Calculations on Bi4Au2Ba3 (space group C2/m) with r2SCAN+rVV10 yield an interband ε2 (3 eV) of 11 and an interband ε2 (5 eV) of 6.4.